r2SCAN ΔSCF on r2SCAN+rVV10 geometries run on amorphous Al2O3 with 7.2 F per nm², surface Al atom (bonded to F and 3 O, and to 2 F of the adsorbate; 3.4 Å below the adsorbate-free surface's top heavy atom) beside intact adsorbed SiF4, coverage 0.90 per nm² (remark: its lab check passed, but had no case like this; one small patch, and a learned potential made the glass; the surface is metastable, as it has a lower form; at best metastable, as a reacted form is lower; a bond of the surface opens) finished: Al 2p3/2 binding energy shift relative to the substrate peak = 0.64 eV, Al 2p3/2 XPS shift due to initial-state effects, measured from the substrate's own peak = 0.42 eV, ΔBE_final(Al 2p3/2) vs. substrate peak = 0.22 eV
PBEsol ΔSCF on r2SCAN+rVV10 geometries run on bare NiAl(110) surface, surface Al atom (bonded to 6 Ni and 2 Al, and to N of the adsorbate; 0.2 Å above the adsorbate-free surface's top heavy atom) beside intact adsorbed N2H4, adsorbate coverage of 1.08 per nm² (remark: its lab check passed, but had no case like this) finished: Al 2p3/2 binding energy shift relative to the substrate peak = 0.24 eV
r2SCAN ΔSCF on r2SCAN+rVV10 geometries run on bare AlN(101̄0) surface, surface Al atom (bonded to 3 N, and to O of the adsorbate; level with the adsorbate-free surface's top heavy atom) beside intact adsorbed HCOOH, adsorbate coverage of 1.08 per nm² (remark: its lab check passed, but had no case like this; at best metastable, as a reacted form is lower) finished: Al 2p3/2 binding energy shift relative to the substrate peak = 0.55 eV, Al 2p3/2 XPS shift due to initial-state effects, measured from the substrate's own peak = 0.23 eV, ΔBE_final(Al 2p3/2) vs. substrate peak = 0.32 eV
RPBE ΔSCF on r2SCAN+rVV10 geometries run on bare RuAl(110) surface, Al atom (bonded to O and 2 C, and to 2 Ru of the surface) of intact adsorbed AlMe2(OiPr), adsorbate coverage of 1.00 per nm² (remark: its lab check passed, but had no case like this; at best metastable, as a reacted form is lower) finished: Al 2p3/2 binding energy shift relative to the substrate peak = 1.04 eV
r2SCAN ΔSCF on r2SCAN+rVV10 geometries run on F/Si(100)-(2×1) (1 ML, one F per dimer atom), Al atom (in C2H6Al; bonded to 2 C, and to 2 F of the surface) of reacted AlMe3 (split into C2H6AlF (with F from the slab, on F) and CH3 (on Si)), adsorbate coverage of 0.85 per nm² (remark: not checked against measurements; other products may be lower) finished: Al 2p3/2 CLS (ref. Al bonded to 3 C in TMAl gas) = 0.36 eV, initial-state part of the Al 2p3/2 shift (relative to Al bonded to 3 C in gaseous AlMe3) = 1.60 eV, final-state (screening) part of the Al 2p3/2 shift (relative to Al bonded to 3 C in gaseous AlMe3) = -1.24 eV